compound; symmetry; system; method; contribution of {114} to the surface area of the equilibrium crystal shape (ECS) [%]
Ba4Ge3O10; C2/c; face: (1 1 4); r2SCAN meta-GGA; 30